DFT results

We ran r²SCAN+rVV10 on tungstia (WO3) [Pnma, No. 62] and found that its mass per unit volume is 7.86 g/cm3 and its cohesive energy of the solid is 6.50 eV/atom. Measurements on WO3 (P21/c) find a cohesive energy of 2439.8 kJ/mol (atomisation enthalpy at 298 K). Measurements on WO3 (monoclinic, P21/c) find a density of 7.2 g/cm³.